* Sn2Ge3SiN8 in Cm, #8, -2.4% uniaxial strain along [001]: HSE06@PBE computed band-gap energy 2.47 eV
* Pd4GeSi3 in Pm, #6, +1.2% biaxial strain in the (001) plane: PET-OMat-S (machine-learned potential) V/N 15.6 Å3/atom
* Pb5SeTe4 in R-3m, -1.5% uniaxial strain along [11-20]: DFT-LDA computed band-gap energy 0.29 eV
* W2MoSi6 in C222, #21, +1% biaxial strain in the (001) plane: RPBE V/N 13.9 Å3/atom
* WSTe in P-3m1, #164, -1.5% biaxial strain in the (0001) plane: GW (G0W0@PBE) computed direct band gap 1.879 eV
* ZrAgZnC2 in I-4m2, #119, -2.4% biaxial strain in the (001) plane: r2SCAN meta-GGA near-Fermi-level density of states (DOS, window half-width ≈ 0.2 eV) 0.413 states/eV per atom, energy relative to the unstrained structure 14.13 meV per atom, mean in-plane normal stress in the tension-positive convention -5.182 GPa
* Sn3ZnO4 in R3m, #160, at 0.5 GPa: rev-vdW-DF2 harmonic mean of the directional hole effective masses 1.405 m0
* ZrSiC2 in P3m1, #156, P3m1 order with 25% unlike pairs: DFT (PBEsol) energy relative to the P63mc ordering -38.80 meV per atom